Simulation summary

| compound | symmetry | system | theory | remark | result |
|---|---|---|---|---|---|
| a-Al$_{2}$O$_{3}$ on a-In$_{3}$GaZn$_{2}$O$_{8}$ | - | Al atom (bonded to 4 O at 1.73 to 1.85 Å; 2.1 Å from the defect's centre; 5.1 Å into the amorphous Al2O3 from the interface) at an O vacancy (charge +2; 5.2 Å into the amorphous Al2O3 from the interface) in a stack | PBEsol ΔSCF on HSE06 geometries | atoms' shifts narrowly missed their lab check; one small model of the interface; includes a wider rearrangement of the stack; the frozen core made Al's shifts 12% off in test molecules | final-state (screening) part of the Al 2p shift (relative to the same atom without the defect) 0.05 eV |
| amorphous InGaZnO_x (In/Ga/Zn molar ratio 2/1/1) | - | O atom (bonded to 3 In and 1 Ga at 1.93 to 2.22 Å), defect-free, melt-quenched sample 8 | r2SCAN | such values missed their lab check; a learned potential made the glass | quadrupole coupling C_Q of ¹⁷O -2.04 MHz; field-gradient asymmetry η 0.79 |
| gas-phase abstraction Sc(Me-amd)3 + H → Sc(CH3NC(CH3)NCH2)(Me-amd)2 + H2 | - | Me-amd: N,N'-dimethylacetamidinate | PBE0-D3(BJ)//ωB97X-D3(BJ) | the same calculation in ωB97M-V missed its lab check on transition metals' reaction enthalpies | reaction enthalpy at 298 K -74.7 kJ/mol |
| indium zinc oxide (amorphous, 1 In per 3 Zn) | - | Zn atom (bonded to 4 O; 3.59 Å from the defect) at interstitial H (charge +1; as a hydroxyl; nearest metals Zn at 2.3 Å, Zn at 2.4 Å, In at 2.6 Å, In at 2.8 Å and In at 2.9 Å) | LAK on r2SCAN geometries | such values missed their lab check; a learned potential made the glass | quadrupole coupling C_Q of ⁶⁷Zn 22.1 MHz |
| aqueous [CeF5(OH)]²⁻ | - | octahedral, singlet | B3LYP-D4/C-PCM with no outer waters | - | highest harmonic wavenumber 3792 cm-1 |
| gas-phase dissociation CoCp(NMe3) → Co(NMe3) + Cp | - | - | B2GP-PLYP-D3(BJ)//ωB97X-D3(BJ) | not checked against measurements | bond dissociation energy at 0 K 3.89 eV |
| clean (111) surface of platinum | - | C atom (in C5H5Co; bonded to H, 2 C and Co; one of 5 alike) of the adsorbed product of the step Co(C5H5)(CO)* → Co(C5H5)* + CO* (earlier: CoCp(CO)2 dissociates at its bond to CO), adsorbed at an areal density of 0.94/nm² | r2SCAN on r2SCAN+rVV10 geometries | the program warned about the relaxation's electronic state; the product may have lower forms | Bader charge of C (ground state) -0.12 e; Bader charge of C (with the core hole, counting its charge) -1.23 e; adsorbate's gain of Bader electrons with the core hole (which overstates the charge transfer) 0.85; range of the initial-state C 1s shifts over the like atoms (highest less lowest) 0.10 eV |
| amorphous In-Zn oxide (In:Zn = 1:5) | - | O atom (bonded to 3 In and 1 Zn at 1.96 to 2.44 Å), defect-free, quenched sample 5 | HSE06 on r2SCAN geometries | such values missed their lab check; a learned potential made the glass | quadrupole coupling C_Q of ¹⁷O 2.83 MHz |
| gaseous TiCl2(NH2) | - | name: amidodichlorotitanium | G0W0@ωB97X-D3(BJ)//ωB97X-D3(BJ) | not checked against measurements | binding energy of occupied level 1 (counted from the highest, with levels of like energy grouped) 8.7 eV; binding energy of occupied level 2 (counted from the highest, with levels of like energy grouped) 10.8 eV; binding energy of occupied level 3 (counted from the highest, with levels of like energy grouped) 11.9 eV; binding energy of occupied level 4 (counted from the highest, with levels of like energy grouped) 12.1 eV; binding energy of occupied level 5 (counted from the highest, with levels of like energy grouped) 12.6 eV; binding energy of occupied level 6 (counted from the highest, with levels of like energy grouped) 13.1 eV |
| α-quartz silicon(IV) oxide | P3$_{2}$21, no. 154 | complex of a C substitutional on O and the K interstitial (C$_{\mathrm{O}}$–K$_{\mathrm{i}}$), q = -1 | r2SCAN | such values missed their lab check | initial-state O 1s binding-energy shift from the perfect crystal (one atom 1.5 Å from the defect's centre) -0.92 eV; initial-state O 1s binding-energy shift from the perfect crystal (one atom 1.9 Å from the defect's centre, the lower in value of 2 sorts there) -1.02 eV; initial-state O 1s binding-energy shift from the perfect crystal (one atom 1.9 Å from the defect's centre, the higher in value of 2 sorts there) -0.87 eV; initial-state O 1s binding-energy shift from the perfect crystal (one atom 2.5 Å from the defect's centre) -2.38 eV; initial-state O 1s binding-energy shift from the perfect crystal (one atom 3.6 Å from the defect's centre) -0.58 eV; initial-state O 1s binding-energy shift from the perfect crystal (one atom 3.7 Å from the defect's centre) -1.70 eV |
| interstitial Co in amorphous LaAlO$_{3}$ | - | averaged over cells with only the lowest-energy site of each counted | HSE06 on r2SCAN geometries | not checked against measurements; a learned potential made the glass; an electronic state is unsure | transition level above valence band (0/-1) 4.91 eV |
| the reaction HCHO* → CH2* + O* on Mo(110) precovered with 12.5 CO per nm² | - | 1.12 nm² cell | RPBE//rev-vdW-DF2 | any barrier to entering the layer is left out | energy of the transition state relative to the gas-phase reactant 1.71 eV |
| ZrSi2 | Cmcm | interstitial Fe | RPBE on r2SCAN geometries | not checked against measurements | solution energy (against bulk Fe) -0.93 eV |
| Al substituting for Si near the Si$_{3}$N$_{4}$/Al$_{0.25}$Ga$_{0.75}$N interfaces on both polar faces | - | 2.6 Å into amorphous Si$_{3}$N$_{4}$ from interface 1 (metal-polar Al$_{0.25}$Ga$_{0.75}$N(0001)/Si$_{3}$N$_{4}$), site bonded to 4 N | HSE06 | one site in one model; the defect moves or rebonds away from this site | net spin moment (charge state 0) 1 μB; length of the Al atom's shortest bond, to N (charge state 0) 1.719 Å; intrinsic atomic orbital (IAO) charge of the Al atom (charge state 0) 1.12 e; largest Hirshfeld spin of one atom, on N (charge state 0) 0.56 μB |
| substitutional Zn on an Hf site near the amorphous HfO$_{2}$/amorphous InGa$_{3}$Zn$_{2}$O$_{8}$ interface | - | d = 0.1 Å from interface 1 into a-InGa$_{3}$Zn$_{2}$O$_{8}$, local coordination 6 × O | r2SCAN | one site in one model; a metastable level in HSE06; the glass itself may hold the carrier; includes a wider rearrangement of the stack; not converged with the cell's size; its depth differs with its charge; the same calculation in HSE06 missed its lab check | transition level above valence band of amorphous InGa3Zn2O8 (-1/-2) 0.89 eV |
| wurtzite AlN | P63mc | Y on Al's site next to a vacancy of N, charge 0, spin 1/2, about Cs symmetry, nucleus: N with 4 Al at 1.87 to 1.90 Å, 3.68 Å from the atom with the most spin, mean of 2 alike | r2SCAN on HSE06 geometries | the sign means little, as η is near 1 | quadrupole coupling eQVzz/h of ¹⁴N -0.13 MHz |
| Ge in hcp Ru at the symmetric tilt grain boundary with boundary plane (20$\bar{2}$1) and rotation axis [1$\bar{2}$10] | - | solute on the Ru site 2.4 Å away from the interface plane, boundary area of 0.72 nm² per solute atom | r2SCAN | this method missed its lab check | segregation energy from a substitutional site in bulk Ru (negative if bound) -0.07 eV |
| amorphous InGaZnO_x (In/Ga/Zn molar ratio 1/3/6) | - | Ga atom (bonded to 4 O; 3.74 Å from the defect) at an O vacancy (charge +2; the missing O was bonded to 2 Ga and 1 Zn; nearest metals Ga at 2.0 Å, Zn at 2.5 Å, Zn at 3.1 Å, Ga at 3.2 Å and Zn at 3.4 Å) | r2SCAN | such values missed their lab check; a learned potential made the glass; includes a lasting rearrangement of the glass | quadrupole coupling C_Q of ⁷¹Ga -13.4 MHz; field-gradient asymmetry η 0.71 |
| nitrogen on the oxygen site with added fluorine near the interface of a-SiO$_{2}$ on a-InGaZnO$_{4}$ | - | 6.5 Å into the a-InGaZnO$_{4}$ from interface 1 | HISS | one site in one model; one charge is only metastable; the glass itself may hold the carrier; includes a wider rearrangement of the stack; an unsure charge correction; the same calculation in HSE06 missed its lab check | transition level above valence band of amorphous InGaZnO4 (+5/+4) -0.85 eV |
| wurtzite gallium mononitride | - | complex of a Ca substitutional on Ga and a Si substitutional on Ga (Ca$_{\mathrm{Ga}}$–Si$_{\mathrm{Ga}}$), charge +1, spin 1/2, about C1 symmetry, nucleus: N with 4 Ga at 1.93 to 1.96 Å, 2.89 Å from the atom with the most spin | r2SCAN on HSE06 geometries | in a test radical the isotropic part was over 25% off the all-electron value | isotropic ¹⁴N hyperfine coupling a 5.11 MHz; axial ¹⁴N hyperfine coupling b (A∥ = a + 2b) 3.92 MHz |
| SiO$_{2}$ on (11$\bar{2}$0) 4H-SiC | - | Si atom (bonded to 2 O at 1.74 to 1.96 Å, 2 C at 1.93 to 1.99 Å and 1 Si at 2.38 Å; 1.7 Å from the defect's centre; 0.5 Å into the 4H-SiC from the interface) at a C vacancy (charge 0; 0.8 Å into the 4H-SiC from the interface) in a stack | HSE06 ΔSCF | atoms' shifts narrowly missed their lab check; one small model of the interface; atoms move off their sites; the frozen core made Si's shifts 12% too large in test molecules | core-level Si 2p binding-energy shift (relative to the mean line inside the 4H-SiC without the defect) 0.70 eV |
| β-trisilicon tetranitride | - | complex of an Al substitutional on Si and Si on the N site (Al$_{\mathrm{Si}}$–Si$_{\mathrm{N}}$), N site in a shell of 3 Si, mean radius 1.73 Å, charge states +2 and +1 with net moments of 0 μB and 1 μB respectively | HSE06 | it has rearranged away from the named sites; one charge is never the lowest (negative U) | transition level above valence band (+2/+1) 1.86 eV; transition level below conduction band (+2/+1) 3.91 eV |
| corundum (aluminum(III) oxide) | - | complex of a La substitutional on Al and a vacancy on the O sublattice (La$_{\mathrm{Al}}$–V$_{\mathrm{O}}$), spin state with total moment 0 μB for defect charge +2 and 1 μB for defect charge +1, metastable form of the defect at charge +2 | HISS | such values missed their lab check | relaxation energy (charge +2, from the geometry of charge +1) 1.53 eV; Huang Rhys factor (charge +2, from the geometry of charge +1) 30; effective phonon energy (charge +2, along the +2/+1 configuration coordinate) 42 meV; relaxation energy (charge +1, from the geometry of charge +2) 1.52 eV; Huang Rhys factor (charge +1, from the geometry of charge +2) 30; effective phonon energy (charge +1, along the +2/+1 configuration coordinate) 43 meV |
| Nb | Im-3m | Cl trapped at a vacancy, Cl next to 5 Nb, including the vacancy's formation, Cl taken from Cl2 gas | r2SCAN+rVV10 on rescaled r2SCAN geometries | not checked against measurements | solution energy (without zero-point energy) 0.78 eV; solution energy (with zero-point energy from r2SCAN) 0.80 eV |